Calculated properties

| compound | case | method | remark | ¹⁷O NMR quadrupolar coupling parameter C_Q [MHz] |
|---|---|---|---|---|
| amorphous InGaZnO4 of low density (5.53 g/cm³) | O atom (bonded to 2 Ga and 1 Zn at 1.84 to 1.89 Å), defect-free, quenched sample 7 | HSE06 on r²SCAN geometries | such values missed their lab check; a learned potential made the glass | 5.49 |